Computed values

With HSE06, we obtain for a neutral Zr-on-Mo antisite (site 1 of 3) in zirconium titanium molybdenum nitride Zr2TiMo3N6 (space group No. 149) (36-atom cell, chemical potentials of the pure elements) (remark: doubtful: it includes the strain energy of another functional's geometry) a formation energy of -2.49 eV. Calculations on a neutral Pd monovacancy (site 1 of 4) in Ba-Ca-Pd compound BaCa3Pd8 (space group No. 156) (36-atom cell, chemical potentials of the pure elements) with r2SCAN+SOC yield a formation energy of 1.51 eV. With r2SCAN+rVV10, we obtain for a neutral Se-on-Ag antisite (site 2 of 2) in Rb2Ag2ZrSe2Te2 (space group C2) (36-atom cell, from the pure elements) (remark: doubtful: it includes the strain energy of another functional's geometry) a formation energy of 1.25 eV. With optB88-vdW, we obtain for a neutral S-on-W antisite (site 2 of 2) in S3Se5Ta2W2 (space group No. 156) (36-atom cell, chemical potentials of the pure elements) (remark: doubtful: it includes the strain energy of another functional's geometry) a formation energy of 4.45 eV. With MACE-MPA-0 (machine-learned potential), we obtain for a neutral Sn-on-Hf antisite (6-fold site) in hafnium tin nitride Hf3SnN2 (space group No. 194) (36-atom cell, chemical potentials of the pure elements) a formation energy of 5.76 eV. With PBEsol, we obtain for a neutral Ge-on-Si antisite (next to 4 Ge) in SiGe (space group R3) (32-atom cell, Ge-rich) a formation energy of 0.25 eV. With PBEsol, we obtain for a neutral Cd monovacancy (site 2 of 2) in cadmium mercury zinc sulfide Cd2HgZnS4 (space group No. 1) (32-atom cell, chemical potentials of the pure elements) a formation energy of 3.72 eV. Calculations on a neutral C interstitial defect in titanium zinc nitride Ti4ZnN2 (space group No. 63) (42-atom cell, chemical potentials of the pure elements) with mBEEF (remark: doubtful: it includes the strain energy of another functional's geometry) yield a formation energy of 1.27 eV. With r²SCAN, we obtain for a neutral O monovacancy in barium ytterbium rhenium oxide Ba2YbReO6 (space group No. 225) (40-atom cell, chemical potentials of the pure elements) a formation energy of 5.98 eV. With r2SCAN+rVV10, we obtain for a neutral Ir-on-Si antisite in strontium iridium cobalt silicide Sr2IrCoSi2 (space group No. 115) (24-atom cell, chemical potentials of the pure elements) a formation energy of 3.13 eV. With OFR2, we obtain for a neutral Fe-on-vanadium antisite in vanadium iron gallium selenide V3FeGaSe8 (space group No. 160) (26-atom cell, chemical potentials of the pure elements) (remark: doubtful: it includes the strain energy of another functional's geometry) a formation energy of 2.22 eV. With HSE06, we obtain for a neutral Au vacancy in Pd6Au2Ag (space group C2/m) (36-atom cell, from the pure elements) (remark: doubtful: it includes the strain energy of another functional's geometry) a formation energy of 1.56 eV. With LDA, we obtain for a neutral Ge-on-Se antisite (site 5 of 5) in Ge2Se10Sn3 (space group No. 164) (45-atom cell, chemical potentials of the pure elements) (remark: doubtful: it includes the strain energy of another functional's geometry) a formation energy of -0.59 eV. Calculations on a neutral S-on-Se antisite (site 3 of 3) in Pt5S4Se3Te3 (space group No. 1) (30-atom cell, chemical potentials of the pure elements) with PET-MAD-S 1.6 (machine-learned potential) (remark: doubtful: it includes the strain energy of another functional's geometry) yield a formation energy of -0.05 eV. Calculations on a neutral Si-on-Ni antisite in cobalt nickel silicide CoNi3Si4 (space group No. 146) (32-atom cell, chemical potentials of the pure elements) with GAM (remark: doubtful: it includes the strain energy of another functional's geometry) yield a formation energy of 3.07 eV. Calculations on a neutral Na vacancy in NaTl3Br4 (space group Cmmm) (32-atom cell, from the pure elements) with PBEsol yield a formation energy of 3.00 eV.